| Formula | Symmetry | System | Theory | Remark | Result |
|---|---|---|---|---|---|
| δ-Al3Ni2 | P-3m1 | Zr substituting for Al (6-fold site), 1 in 18 | DFT (r2SCAN) | - | electronic density of states near the Fermi level (within about 0.4 eV) 0.292 states/eV per atom |
| pyrite IrO2 | - | Cd_Ir, 25% Cd doping | DFT (r2SCAN) | - | electronic density of states near the Fermi level (within about 0.4 eV) 0.532 states/eV per atom |
| La2ScPt3Si4 | P-4m2 | neutral Pt interstitial, 30-atom cell | HSE12 | - | electronic density of states near the Fermi level (within about 0.4 eV) 0.290 states/eV per atom |
| β-Nb2C | - | Ce_Nb, substitution level 1/18 | optB86b-vdW | - | electronic density of states near the Fermi level (within about 0.4 eV) 0.645 states/eV per atom |
| Pt3SeTe5 | P31m | - | SOGGA | doubtful: it relaxed to a cell whose proportions differ from the given one's by over 8% | electronic density of states near the Fermi level (within about 0.4 eV) 0.382 states/eV per atom |
| CV2 | P-3m1 | Ru_V, substitution level 1/18 | DFT (r2SCAN) | doubtful: the average over energy may be far from the value at the Fermi level itself, and can even change the other way | electronic density of states near the Fermi level (within about 0.4 eV) 0.534 states/eV per atom |
| Mg5AgSn4 | P4/mmm | neutral Mg-on-Sn antisite (site 1 of 2), 40-atom cell | r²SCAN+SOC | - | electronic density of states near the Fermi level (within about 0.4 eV) 0.382 states/eV per atom |
| Ir6CrMn | P-6m2 | - | LDA (VWN) | - | electronic density of states near the Fermi level (within about 0.4 eV) 0.939 states/eV per atom; spin polarization near the Fermi level 30.05 %; max. atomic spin moment ms 2.066 μ_B |
| GaPdRhBa2 | P4/nmm | Rb_Ba (10-fold site), 12.5% Rb doping | DFT (PBEsol) | - | electronic density of states near the Fermi level (within about 0.4 eV) 0.466 states/eV per atom |
| AlV4C2 | Cmcm | - | DFT (r2SCAN) | - | electronic density of states near the Fermi level (within about 0.4 eV) 0.594 states/eV per atom |
| AlFe6Ge | P-6m2 | neutral Ge_Fe (site 2 of 2), 24-atom simulation cell | DFT (r2SCAN) | - | electronic density of states near the Fermi level (within about 0.4 eV) 0.558 states/eV per atom; spin polarization near the Fermi level -35.81 %; total magnetization of the cell 42.57 μ_B; max. atomic spin moment ms 2.667 μ_B |
| Al3CoTa2 | R-3m | neutral Al_Ta, 24-atom simulation cell | N12 | - | electronic density of states near the Fermi level (within about 0.4 eV) 0.686 states/eV per atom |
| Mo2Y5S12 | C2/m | - | DFT (PBEsol) | doubtful: a missing or small moment may come from starting with too little spin, or none | electronic density of states near the Fermi level (within about 0.4 eV) 0.319 states/eV per atom |
| RhV3Ta4 | P4/mmm | Ti_V (site 3 of 3), substitution level 1/12 | r²SCAN+rVV10 | - | electronic density of states near the Fermi level (within about 0.4 eV) 1.085 states/eV per atom |
| Mn2FeAs | F-43m | - | optPBE-vdW | - | electronic density of states near the Fermi level (within about 0.4 eV) 0.749 states/eV per atom; spin polarization near the Fermi level 76.95 %; max. atomic spin moment ms 2.600 μ_B |
| Cr8Rh | I4/mmm | neutral Cr vacancy (14-fold site), 27-atom cell | HSE12s | - | electronic density of states near the Fermi level (within about 0.4 eV) 0.624 states/eV per atom |